{"formula": "gaseous TaOI", "case": "name: iodooxotantalum", "xc": "PBE0-D3(BJ)//ωB97X-D3(BJ)", "remark": "not checked against measurements; a ground state's spin is unsure", "vertical ionization energy [eV]": 7.88, "adiabatic ionization energy [eV]": 7.70, "adiabatic electron affinity [eV]": 1.78}
{"formula": "gaseous TiHF2", "case": "name: difluorohydridotitanium", "xc": "PBE0-D3(BJ)//ωB97X-D3(BJ)", "remark": "not checked against measurements", "vertical ionization energy [eV]": 9.41, "adiabatic ionization energy [eV]": 8.98, "vertical electron affinity [eV]": 0.94, "adiabatic electron affinity [eV]": 1.15, "anion vertical detachment energy [eV]": 1.46}
{"formula": "gaseous Ag(N2)", "case": "name: (dinitrogen)silver", "xc": "PBE0-D3(BJ)//ωB97X-D3(BJ)", "remark": "not checked against measurements", "vertical ionization energy [eV]": 7.52, "adiabatic ionization energy [eV]": 7.02, "vertical electron affinity [eV]": 1.10, "adiabatic electron affinity [eV]": 1.14, "anion vertical detachment energy [eV]": 1.14}
{"formula": "gaseous SbI3", "case": "name: antimony triiodide", "xc": "ωB97M-V//ωB97X-D3(BJ)", "remark": "not checked against measurements", "vertical ionization energy [eV]": 9.01, "adiabatic ionization energy (the cation is rearranged) [eV]": 8.96, "adiabatic electron affinity [eV]": 2.26}
{"formula": "gaseous Al2Cl6", "case": "name: aluminium trichloride dimer", "xc": "B2GP-PLYP-D3(BJ)//ωB97X-D3(BJ)", "vertical ionization energy [eV]": 11.55, "adiabatic ionization energy [eV]": 10.92}